| Compound | Space group | Case | Theory | Magnetic moment [μB per atom] |
|---|---|---|---|---|
| Fe5CoRh2 | I4/mmm, tetragonal | -2.25% equibiaxial strain in (001), other strain components zero | rMS-RPBEl | 2.27 |
| MoNi3Ag4 | R3m, rhombohedral | at the lattice parameters of CoNi3Ag4 | r²SCAN | 0.22 |